DFT results

Formula, Space group, Theory, Result
In2Al2N3As, Pmm2, r2SCAN, density of states within about 0.2 eV of the Fermi level 0.101 states/eV per atom
Cs2Rb2HFBr2, No. 10, r2SCAN, volume 35.4 Å³ per atom